We ran HSE06 on BiNi2Te3 in C2/m and found that its computed fundamental gap including spin–orbit effects is 0.00 eV. We ran r²SCAN on Ag2Au6In in C2/m and found that its computed fundamental gap including spin–orbit effects is 0.00 eV. When AgCuPuS3 in P-1 is calculated with r²SCAN, the computed fundamental gap including spin–orbit effects is 0.00 eV. When LiNb2OTe4Cl10 in P1 is calculated with r2SCAN+rVV10, the computed fundamental gap including spin–orbit effects is 0.00 eV. We ran r²SCAN on Zr2IrIn in P4/mmm and found that its computed fundamental gap including spin–orbit effects is 0.00 eV. When SrPdSnSi2 in I4mm is calculated with r²SCAN, the computed fundamental gap including spin–orbit effects is 0.00 eV. When Bi2In2Te5 in P-3m1 is calculated with HSE06, the computed fundamental gap including spin–orbit effects is 0.00 eV. When Ba3Zn2In2Ge4 in P-3m1 is calculated with HSE06, the computed fundamental gap including spin–orbit effects is 0.00 eV. We ran r²SCAN on HfZrNb2Ge2 in I4mm and found that its computed fundamental gap including spin–orbit effects is 0.00 eV. When Tl3RhO3 in P21/m is calculated with r2SCAN+rVV10, the computed fundamental gap including spin–orbit effects is 0.00 eV. We ran r²SCAN on Heusler Pd2HfGa and found that its computed fundamental gap including spin–orbit effects is 0.00 eV. We ran HSE06 on NaLiBaSn in F-43m and found that its computed fundamental gap including spin–orbit effects is 0.00 eV.